First-principles data

* Nb2Fe3Ru (R-3m): r²SCAN states at the Fermi level per eV per atom of its element (Nb 4d) 0.82, states at the Fermi level per eV per atom of its element (Fe 3d) 0.56, states at the Fermi level per eV per atom of its element (Ru 4d) 0.64
* tetragonal Ti4AgAu (P4/mmm): r²SCAN states at the Fermi level per eV per atom of its element (Ti 3d) 0.48, states at the Fermi level per eV per atom of its element (Ag 4d) 0.036, states at the Fermi level per eV per atom of its element (Au 5d) 0.065
* RbCuAm2S4 (Cmcm): r²SCAN states at the Fermi level per eV per atom of its element (Cu 3d) 0.28, states at the Fermi level per eV per atom of its element (Am 6d) 0.080, states at the Fermi level per eV per atom of its element (Am 5f) 1.60, states at the Fermi level per eV per atom of its element (S 3p) 0.27
* tetragonal HfCuGa2 (P4/mmm): r²SCAN states at the Fermi level per eV per atom of its element (Hf 5d) 0.63, states at the Fermi level per eV per atom of its element (Cu 3d) 0.12, states at the Fermi level per eV per atom of its element (Ga 4s) 0.015, states at the Fermi level per eV per atom of its element (Ga 4p) 0.15
* monoclinic Y6IrS5 (C2/m): r²SCAN states at the Fermi level per eV per atom of its element (Y 4d) 0.92, states at the Fermi level per eV per atom of its element (Ir 5d) 0.33, states at the Fermi level per eV per atom of its element (S 3p) 0.076
* orthorhombic Co6Al5Ge (Cmmm): r²SCAN states at the Fermi level per eV per atom of its element (Co 3d) 0.30, states at the Fermi level per eV per atom of its element (Al 3p) 0.098, states at the Fermi level per eV per atom of its element (Ge 4s) 0.018, states at the Fermi level per eV per atom of its element (Ge 4p) 0.11
* Sr4YTe5 (I4/m): r2SCAN+rVV10 states at the Fermi level per eV per atom of its element (Sr 4d) 0.34, states at the Fermi level per eV per atom of its element (Y 4d) 1.25, states at the Fermi level per eV per atom of its element (Te 5s) 0.002, states at the Fermi level per eV per atom of its element (Te 5p) 0.042
* hexagonal GdCo3B2 (P6/mmm): r²SCAN states at the Fermi level per eV per atom of its element (Gd 5d) 0.22, states at the Fermi level per eV per atom of its element (Gd 4f) 0.030, states at the Fermi level per eV per atom of its element (Co 3d) 0.41, states at the Fermi level per eV per atom of its element (B 2p) 0.20
* tetragonal Ra2PdO4 (I4/mmm): r²SCAN states at the Fermi level per eV per atom of its element (Ra 6d) 0.050, states at the Fermi level per eV per atom of its element (Pd 4d) 1.31, states at the Fermi level per eV per atom of its element (O 2p) 0.49
* SrPdSn4 (Cmcm): r²SCAN states at the Fermi level per eV per atom of its element (Sr 4d) 0.29, states at the Fermi level per eV per atom of its element (Pd 4d) 0.23, states at the Fermi level per eV per atom of its element (Sn 5s) 0.095, states at the Fermi level per eV per atom of its element (Sn 5p) 0.43
* orthorhombic Ca6Mg5Ga (Immm): r²SCAN states at the Fermi level per eV per atom of its element (Ca 3d) 0.66, states at the Fermi level per eV per atom of its element (Ga 4s) 0.024, states at the Fermi level per eV per atom of its element (Ga 4p) 0.72
* tetragonal Ir2MoIn (P4/mmm): r²SCAN states at the Fermi level per eV per atom of its element (Ir 5d) 0.39, states at the Fermi level per eV per atom of its element (Mo 4d) 0.78, states at the Fermi level per eV per atom of its element (In 5s) 0.020, states at the Fermi level per eV per atom of its element (In 5p) 0.14